Computed values

PBE run on hexagonal Cu₂BiSb (P6̄m2, No. 187), ε_biax = -3% in the (0001) plane, all other strains zero finished: mean distance to the nearest neighbour = 2.616 Å, shortest distance from Sb to its first shell of neighbours = 2.717 Å, longest distance from Sb to its first shell of neighbours = 2.717 Å
PBEsol run on orthorhombic In₃GaTe₃Se (Immm, No. 71), uniaxially strained by +1.6% along [100] (remark: doubtful) finished: energy relative to the unstrained cell = 2.005 meV/atom
AM05 run on tetragonal LiBa₂LaTi₄O₁₂ (I4/mmm, No. 139) (remark: doubtful) finished: hole mass (harmonic mean over directions) = 2.507 m_e
PBEsol run on monoclinic Ti₃VO₆ (Pm, No. 6), uniaxially strained by -1% along [010] finished: lattice constant a = 4.870 Å, lattice constant b = 2.874 Å, lattice constant c = 7.656 Å, density = 4.652 g/cm³, mean distance to the nearest neighbour = 1.972 Å, shortest distance from O to its first shell of neighbours = 1.916 Å